First-principles data

1. amorphous InGaZnO4, H atom (neighbours Zn at 1.74 Å (which has 4 O), In at 2.12 Å (4 O); nearest O at 2.25 and 2.40 Å; H at 2.13 Å) with the most spin in its sphere at an O vacancy holding two H (charge +1; as two H on metals; the missing O was bonded to 2 In, 1 Ga and 1 Zn; nearest metals In at 2.1 Å, Zn at 2.2 Å, Ga at 2.3 Å, In at 2.7 Å and Zn at 3.1 Å): LAK on r2SCAN geometries (remark: a learned potential made the glass; the structure isn't a minimum in HSE06; this form is never the stable one in HSE06) net s spin on the atom (in its PAW sphere) 0.222 electrons